DFT results

transition-state theory on optB88-vdW//r2SCAN+rVV10 gives tetrakis(tert-butoxo)hafnium adsorbed on a full inhibitor layer of aniline (bound by aniline → C6H6N* + ½ H2; 1.9 per nm²), less one molecule per cell, on bare Ru(0001) (1.57 nm² cell, gas at 10 Pa) (remark: not checked against measurements; with estimated vibrations) a log10 of the fractional coverage of physisorbed or chemisorbed intact molecules in equilibrium with the gas at 250 °C, not counting reactions of -2.7. transition-state theory on ωB97M-V//r2SCAN+rVV10 predicts that butanal adsorbed on AlN(0001), with NH2 on three in four of the top Al atoms and NH3 on the rest (1.00 nm² cell, gas at 10 Pa) (remark: not checked against measurements; a lower, reacted state exists; the polar slab has an unscreened field) has a log10 of the fractional coverage of physisorbed or chemisorbed intact molecules in equilibrium with the gas at 250 °C, not counting reactions of -7.8. transition-state theory on rev-vdW-DF2//r2SCAN+rVV10 gives tricarbonyl(1,3-cyclohexadiene)ruthenium adsorbed on a full inhibitor layer of acetic acid (bound by AcOH + OH* → C2H3O2* + H2O; 0.7 per nm²) on methylated amorphous SiO2 (a model of SiOCH), with 2.8 Si-CH3 and 1.4 OH per nm² (1.45 nm² cell, gas at 10 Pa) (remark: not checked against measurements; one patch of a glass that a learned potential made; the slab may have a lower form; with estimated vibrations) a log10 of the fractional coverage of physisorbed or chemisorbed intact molecules in equilibrium with the gas at 250 °C, not counting reactions of -10.1. transition-state theory on optB88-vdW//r2SCAN+rVV10 predicts that (tert-butyl)phosphine adsorbed on Si(110), with one H on each top Si atom (1.25 nm² cell, gas at 10 Pa) (remark: not checked against measurements) has a log10 of the fractional coverage of physisorbed or chemisorbed intact molecules in equilibrium with the gas at 250 °C, not counting reactions of -8.5. transition-state theory on ωB97M-V//r2SCAN+rVV10 predicts that isopropoxodimethylaluminium adsorbed on a full inhibitor layer of acetic acid (bound by AcOH + OH* → C2H3O2* + H2O; 5.4 per nm²) on amorphous Al2O3 with 7.2 OH per nm² (1.11 nm² cell, gas at 10 Pa) (remark: not checked against measurements; one patch of a glass that a learned potential made; the reference layer relaxed to a lower form; the slab has a lower form; with estimated vibrations) has a log10 of the fractional coverage of physisorbed or chemisorbed intact molecules in equilibrium with the gas at 250 °C, not counting reactions of -4.4. transition-state theory on optB88-vdW//r2SCAN+rVV10 predicts that tricarbonyl(trimethylenemethane)ruthenium adsorbed on bare Pt(111) slab (1.07 nm² supercell, gas pressure 10 Pa) (remark: not checked against measurements; its electronic state is in doubt; the adsorbed molecule has a nearly broken bond) has a log10 of the fractional coverage of physisorbed or chemisorbed intact molecules in equilibrium with the gas at 250 °C, not counting reactions of 0.0. transition-state theory on optB88-vdW//r2SCAN+rVV10 gives RuO4 adsorbed on a full inhibitor layer of butylamine (bound by BuNH2 → C4H10N* + ½ H2; 6.1 per nm²) on bare Cu(111) slab (1.48 nm² supercell, gas pressure 10 Pa) (remark: not checked against measurements; it binds more strongly between the inhibitors; the adsorbed precursor is ionized, so this holds only at about one per cell; with estimated vibrations) a log10 of the fractional coverage of physisorbed or chemisorbed intact molecules in equilibrium with the gas at 250 °C, not counting reactions of -4.1. transition-state theory on optB88-vdW//r2SCAN+rVV10 gives (1-ethyl-1,4-cyclohexadiene)(ethylbenzene)ruthenium adsorbed on a full inhibitor layer of aniline (bound by aniline → C6H6N* + ½ H2; 4.5 per nm²), less one molecule per cell, on clean TiN(100) (1.78 nm² supercell, gas pressure 10 Pa) (remark: not checked against measurements; its electronic state is in doubt; with estimated vibrations) a log10 of the fractional coverage of physisorbed or chemisorbed intact molecules in equilibrium with the gas at 250 °C, not counting reactions of -5.4. transition-state theory on rev-vdW-DF2//r2SCAN+rVV10 predicts that bis(tert-butylimido)bis(dimethylamido)molybdenum adsorbed on a full inhibitor layer of bis(dimethylamino)dimethylsilane (bound by SiMe2(NMe2)2 → SiC4H12N* + C2H6N*; 1.3 per nm²) on bare W(110) slab (1.48 nm² supercell, gas pressure 10 Pa) (remark: not checked against measurements; with estimated vibrations) has a log10 of the fractional coverage of physisorbed or chemisorbed intact molecules in equilibrium with the gas at 250 °C, not counting reactions of -10.4. transition-state theory on rev-vdW-DF2//r2SCAN+rVV10 predicts that HfCl4 adsorbed on a full inhibitor layer of (dimethylamino)trimethylsilane (bound by SiMe3(NMe2) + H* → SiC3H9* + C2H7N; 2.0 per nm²), less one molecule per cell, on β-Si$_3$N$_4$(0001) surface with OH and NH densities of 6.0 and 6.0 nm⁻², respectively (1.50 nm² supercell, gas pressure 10 Pa) (remark: not checked against measurements; the slab has a lower form; with estimated vibrations) has a log10 of the fractional coverage of physisorbed or chemisorbed intact molecules in equilibrium with the gas at 250 °C, not counting reactions of 0.0. transition-state theory on HSE06-D3(BJ)//r2SCAN+rVV10 gives tetrakis(dimethylamido)hafnium adsorbed on hydroxylated ($\bar{1}$11) surface of monoclinic ZrO$_2$, with 4.5 bridging OH groups per nm² (1.33 nm² supercell, gas pressure 10 Pa) (remark: not checked against measurements; includes a rearrangement of the surface) a log10 of the fractional coverage of physisorbed or chemisorbed intact molecules in equilibrium with the gas at 250 °C, not counting reactions of 0.0. transition-state theory on ωB97M-V//r2SCAN+rVV10 predicts that H2O adsorbed on a full inhibitor layer of acetic acid (bound by AcOH + OH* → C2H3O2* + H2O; 3.9 per nm²) on amorphous Ta$_2$O$_5$ with 4.7 OH/nm² (1.27 nm² supercell, gas pressure 10 Pa) (remark: r2SCAN+rVV10 missed its lab check on layers' densities and losses; includes a rearrangement of the surface; one patch of a glass that a learned potential made; the reference surface relaxed to a lower form; the slab has a lower form) has a log10 of the fractional coverage of physisorbed or chemisorbed intact molecules in equilibrium with the gas at 250 °C, not counting reactions of -3.4. transition-state theory on rev-vdW-DF2//r2SCAN+rVV10 gives bis(ethylcyclopentadienyl)ruthenium adsorbed on W native oxide, modeled as a-WO$_3$ with 4.1 OH/nm² (1.46 nm² supercell, gas pressure 10 Pa) (remark: not checked against measurements; one patch of a glass that a learned potential made) a log10 of the fractional coverage of physisorbed or chemisorbed intact molecules in equilibrium with the gas at 250 °C, not counting reactions of -5.6. transition-state theory on optB88-vdW//r2SCAN+rVV10 predicts that tricarbonyl(trimethylenemethane)ruthenium adsorbed on a full inhibitor layer of aniline (bound by aniline + OH* → C6H6N* + H2O; 3.8 per nm²), less one molecule per cell, on model Ru native oxide: disordered RuO$_2$ overlayer on Ru(0001), 3.8 OH per nm² (1.57 nm² supercell, gas pressure 10 Pa) (remark: not checked against measurements; its electronic state is in doubt; one patch of a glass that a learned potential made; with estimated vibrations) has a log10 of the fractional coverage of physisorbed or chemisorbed intact molecules in equilibrium with the gas at 250 °C, not counting reactions of -3.6. transition-state theory on ωB97M-V//r2SCAN+rVV10 gives HfCl4 adsorbed on bare a-HfO$_2$ (1.19 nm² supercell, gas pressure 10 Pa) (remark: not checked against measurements; one patch of a glass that a learned potential made; the adsorbed molecule has a nearly broken bond) a log10 of the fractional coverage of physisorbed or chemisorbed intact molecules in equilibrium with the gas at 250 °C, not counting reactions of 0.0. transition-state theory on optB88-vdW//r2SCAN+rVV10 gives bis(ethylcyclopentadienyl)ruthenium adsorbed on a full inhibitor layer of 3-hexyne (bound by hexyne → C6H9* + ½ H2; 3.4 per nm²) on bare Co(0001) slab (1.47 nm² supercell, gas pressure 10 Pa) (remark: not checked against measurements; with estimated vibrations) a log10 of the fractional coverage of physisorbed or chemisorbed intact molecules in equilibrium with the gas at 250 °C, not counting reactions of -6.5.